Computed values

At the rVV10 level, C<sub>2</sub>H<sub>10</sub>N<sub>2</sub>Se<sub>5</sub> in P2<sub>1</sub>2<sub>1</sub>2 shows a theoretical band gap of 0.43 eV. At the v2-sregTM level, In4SiS3 in Pmmm shows a theoretical band gap of 0.00 eV. According to TPSSh, Na4TeO5 in I4 (+1% biaxial strain in the (110) plane, other dimensions held) has a theoretical band gap of 2.98 eV. At the HSE06 level, Ba<sub>2</sub>Cu<sub>3</sub>Se<sub>2</sub>Te<sub>2</sub> in I4/mmm shows a theoretical band gap of 0.00 eV. At the r2SCAN level, AuPd<sub>5</sub> in C2/m (pressurized to 16 GPa) shows a theoretical band gap of 0.00 eV. At the M11 level, HP2-SiS2 in P21/c shows a theoretical band gap of 8.46 eV. At the M06-HF level, Cs<sub>2</sub>Rb<sub>2</sub>KCuSb<sub>2</sub> in R-3m shows a theoretical band gap of 5.31 eV. According to r2SCAN+rVV10, HfZrPtCo in F-43m has a theoretical band gap of 0.00 eV.